| compound | space group | method | remark | mixing enthalpy with respect to Cmcm Li$_2$AgF$_5$ and Cmcm Li$_2$AuF$_5$ [meV/atom] |
|---|---|---|---|---|
| Li4AgAuF10 | Amm2 | r2SCAN+SOC | doubtful: it includes the strain energy of another functional's geometry | 0.704 |